Task: estimate the DFT (r2SCAN) result for Au2Ag3Sr3 (Cmcm).
Answer: plasma frequency 3.25 eV, Fermi velocity vF (rms) 5.49 ×10⁵ m/s, resistivity–mean free path product (ρλ) 27.5 ×10⁻¹⁶ Ω m², min. plasma freq. 2.76 eV, ωp,max 3.47 eV and ρ0λ along the best axis 23.0 ×10⁻¹⁶ Ω m²

Task: estimate the DFT (r2SCAN) result for Ru5Sc4Y (P4/mmm).
Answer: plasma frequency 6.69 eV, Fermi velocity vF (rms) 6.14 ×10⁵ m/s, resistivity–mean free path product (ρλ) 7.51 ×10⁻¹⁶ Ω m², min. plasma freq. 5.95 eV, ωp,max 7.02 eV and ρ0λ along the best axis 6.91 ×10⁻¹⁶ Ω m²

Task: estimate the DFT (r2SCAN) result for V4Nb2Ge3C3 (C2/c).
Answer: plasma frequency 3.36 eV, Fermi velocity vF (rms) 3.26 ×10⁵ m/s, resistivity–mean free path product (ρλ) 15.8 ×10⁻¹⁶ Ω m², min. plasma freq. 2.78 eV, ωp,max 3.62 eV and ρ0λ along the best axis 13.8 ×10⁻¹⁶ Ω m²

Q: What does DFT (r2SCAN) give for Pd6Ca8Sr (R-3)?
A: The plasma frequency is 2.89 eV, the Fermi velocity vF (rms) is 4.54 ×10⁵ m/s, the resistivity–mean free path product (ρλ) is 27.7 ×10⁻¹⁶ Ω m², the min. plasma freq. is 2.73 eV, the ωp,max is 3.18 eV and the ρ0λ along the best axis is 23.4 ×10⁻¹⁶ Ω m².

Q: What does DFT (r2SCAN) give for AlZn7Ag3 (P3m1)?
A: The plasma frequency is 6.70 eV, the Fermi velocity vF (rms) is 10.1 ×10⁵ m/s, the resistivity–mean free path product (ρλ) is 11.9 ×10⁻¹⁶ Ω m², the min. plasma freq. is 6.47 eV, the ωp,max is 6.80 eV and the ρ0λ along the best axis is 11.7 ×10⁻¹⁶ Ω m².

Q: What does DFT (r2SCAN) give for Eu2ZnAl7 (P4mm)?
A: The plasma frequency is 3.55 eV, the Fermi velocity vF (rms) is 6.19 ×10⁵ m/s, the resistivity–mean free path product (ρλ) is 26.8 ×10⁻¹⁶ Ω m², the min. plasma freq. is 2.06 eV, the ωp,max is 4.09 eV and the ρ0λ along the best axis is 20.9 ×10⁻¹⁶ Ω m².

Q: What does DFT (r2SCAN) give for Zn5Cu4Ru (Pmmm)?
A: The plasma frequency is 5.68 eV, the Fermi velocity vF (rms) is 8.09 ×10⁵ m/s, the resistivity–mean free path product (ρλ) is 13.4 ×10⁻¹⁶ Ω m², the min. plasma freq. is 4.40 eV, the ωp,max is 6.67 eV and the ρ0λ along the best axis is 10.1 ×10⁻¹⁶ Ω m².

Task: estimate the DFT (r2SCAN) result for Ca3MgAl3Ge2 (P-62m).
Answer: plasma frequency 3.09 eV, Fermi velocity vF (rms) 5.34 ×10⁵ m/s, resistivity–mean free path product (ρλ) 29.5 ×10⁻¹⁶ Ω m², min. plasma freq. 3.07 eV, ωp,max 3.14 eV and ρ0λ along the best axis 26.0 ×10⁻¹⁶ Ω m²